First-principles data

Q: What does hybrid DFT (HSE06) give for skutterudite Ir2Sn3Te3 (R-3)?
A: The theoretical bandgap energy is 1.14 eV.

Task: estimate the DFT (r2SCAN) result for Mg7Bi intermetallic (P-6m2).
Answer: absorption cross section per particle volume (C_abs/V) for a small sphere immersed in water, 400 to 700 nm 7.3 μm²/μm³ and absorption cross section per particle volume (C_abs/V) for a small sphere immersed in water, 700 to 1350 nm 2.1 μm²/μm³

Q: What does DFT (r2SCAN) give for the calcium gold antimonide CaAuSb (P63/mmc)?
A: The incompressibility is 59 GPa.

Task: estimate the DFT (r2SCAN) result for WMn3Pt12 intermetallic (P4/mmm).
Answer: W 5d PDOS at EF (states/eV/W atom) 1.09, Mn 3d PDOS at EF (states/eV/Mn atom) 0.17 and Pt 5d PDOS at EF (states/eV/Pt atom) 0.69

Q: What does DFT (r2SCAN) give for Y8CuZn2 (C2/m)?
A: The log-log slope of magnetic moment versus volume is 0.89 and the modulus of hydrostatic compression is 50.3 GPa.

Task: estimate the r2SCAN+rVV10 result for the lanthanum bismuth sulfide La5BiS4 (C2/m).
Answer: absorptive part of the interband relative permittivity at 0.5 eV 50, absorptive part of the interband relative permittivity at 0.75 eV 15, absorptive part of the interband relative permittivity at 1 eV 6.9, absorptive part of the interband relative permittivity at 1.25 eV 4.0, absorptive part of the interband relative permittivity at 1.5 eV 3.4 and absorptive part of the interband relative permittivity at 2 eV 3.0

Task: estimate the hybrid DFT (HSE06) result for Cm3SbO7 (Cmcm).
Answer: theoretical minimum direct energy gap 3.62 eV and theoretical SOC-corrected band gap 3.08 eV

Q: What does r2SCAN+rVV10 give for AuGeTe (Pmn21)?
A: The Vzz(Ge) is -8.07 ×10²¹ V/m², the ηQ(Ge) is 0.68, the unsigned quadrupole coupling constant (QCC) of Ge is 38.2 MHz, the Ge NQR frequency ν_NQR (highest line) is 6.12 MHz, the Vzz(Te) is 6.01 ×10²¹ V/m² and the ηQ(Te) is 0.19.